Cu2GaAlTe4 in I-4 was studied in r2SCAN, where its density equals 5.57 g/cm³, its energy above competing phases equals 1 meV/atom and its cohesive energy equals 3.30 eV/atom.

orthorhombic Rb2S5 in P212121, #19 was studied in r2SCAN, where its formation energy equals -0.72 eV/atom.